{"formula": "amorphous Hf–Al–O–N (28.9 at.% Hf, 5.9 at.% Al, 61.9 at.% O and 3.3 at.% N)", "xc": "r2SCAN with HSE06's shift", "remark": "a learned potential made the glass", "calculated Tauc gap [eV]": 4.81, "refractive index at 633 nm": 2.086}
{"formula": "amorphous Si–Ba–Al–O–N (28.2 at.% Si, 7.7 at.% Ba, 6.8 at.% Al, 23.5 at.% O and 33.8 at.% N)", "xc": "r2SCAN with HSE06's shift", "remark": "a learned potential made the glass", "calculated Tauc gap [eV]": 4.39, "refractive index at 633 nm": 1.876}
{"formula": "amorphous Zr–Ta–Hf–O (13.6 at.% Zr, 10.7 at.% Ta, 7.3 at.% Hf and 68.5 at.% O)", "xc": "r2SCAN with HSE06's shift", "remark": "a learned potential made the glass", "calculated Tauc gap [eV]": 4.89, "refractive index at 633 nm": 2.138}
{"formula": "amorphous GeSbTe (atomic ratio Ge:Sb:Te = 31:27:42)", "xc": "r2SCAN with HSE06's shift", "remark": "a learned potential made the glass; this method failed a lab check: Tauc gap, between like materials", "calculated Tauc gap [eV]": 0.380}
{"formula": "amorphous B–Si–O–N (20.8 at.% B, 20.8 at.% Si, 29.2 at.% O and 29.2 at.% N)", "xc": "r2SCAN with HSE06's shift", "remark": "a learned potential made the glass", "calculated Tauc gap [eV]": 4.97, "refractive index at 633 nm": 1.707}
{"formula": "amorphous Si91Ca9 oxide", "xc": "r2SCAN with HSE06's shift", "remark": "a learned potential made the glass", "calculated Tauc gap [eV]": 7.12, "refractive index at 633 nm": 1.499}
{"formula": "amorphous Zr53Hf47 oxynitride with 13% N", "xc": "r2SCAN with HSE06's shift", "remark": "a learned potential made the glass", "calculated Tauc gap [eV]": 3.90, "refractive index at 633 nm": 2.273}
{"formula": "amorphous Si–Ca–O–N (27.1 at.% Si, 12.8 at.% Ca, 46.3 at.% O and 13.8 at.% N)", "xc": "r2SCAN with HSE06's shift", "remark": "a learned potential made the glass", "calculated Tauc gap [eV]": 5.55, "refractive index at 633 nm": 1.690}
{"formula": "amorphous Zr25.1Nb7.1O67.8", "xc": "r2SCAN with HSE06's shift", "remark": "a learned potential made the glass", "calculated Tauc gap [eV]": 4.51, "refractive index at 633 nm": 2.204}
{"formula": "amorphous Al62Si30Ba8 oxynitride with 34% N", "xc": "r2SCAN with HSE06's shift", "remark": "a learned potential made the glass", "calculated Tauc gap [eV]": 5.02, "refractive index at 633 nm": 1.779}
{"formula": "amorphous Ti–W–Nb–O (20.1 at.% Ti, 6.7 at.% W, 3.7 at.% Nb and 69.5 at.% O)", "xc": "r2SCAN with HSE06's shift", "remark": "a learned potential made the glass", "calculated Tauc gap [eV]": 3.99, "refractive index at 633 nm": 2.274}
{"formula": "amorphous Si–Ca–Ba–O–N (30.9 at.% Si, 10.6 at.% Ca, 2.6 at.% Ba, 17.9 at.% O and 38 at.% N)", "xc": "r2SCAN with HSE06's shift", "remark": "a learned potential made the glass", "calculated Tauc gap [eV]": 4.57, "refractive index at 633 nm": 1.915}